DFT results

## SnSiO4(100) surface (P-42_1m, #113), 8.9 Å slab
HSE06@PBE results
computed band gap: 3.67 eV

## Ni (Fm-3m, #225), Cu(Ni) center, 1 out of 27
r2SCAN meta-GGA results
remark: doubtful
net magnetic moment of the simulation cell (spin only): 17.65 μB